Calculated properties

ZrRu2In in Cmmm
functional: DFT-PBEsol
volume: 16.5 Å³ per atom

Pb2Mg2SSe3 in No. 156
functional: DFT-HSE06
volume: 31.3 Å³ per atom

Mo2LaSi2C in No. 123
functional: vdW-DF3-opt2
volume: 16.3 Å³ per atom

CoLaSi in No. 129
functional: PET-OMat-S (machine-learned potential)
volume: 19.9 Å³ per atom

VZr2C3 in No. 123
functional: DFT-PBEsol
volume: 11.5 Å³ per atom

Al2Ni3ZnTi2 in No. 115
functional: WC
volume: 12.8 Å³ per atom

Rb2SrCd2S4 in C2/m
functional: r2SCAN+D3(BJ)
volume: 28.2 Å³ per atom

YKSe2 in No. 160
functional: BLYP
volume: 31.2 Å³ per atom